crystal & system & method & remark & q (stable for all E$_F$ in the bixbyite In$_2$O$_3$ gap) [e] \\
\hline
oxygen vacancy after addition of 2 F in the near-interface region of Al$_2$O$_3$ (amorphous) on In$_2$O$_3$(001) (bixbyite) & 2.4 Å into the bixbyite In2O3 from interface 1 & HISS & one site in one model; shallow levels aren't counted & 0.00 \\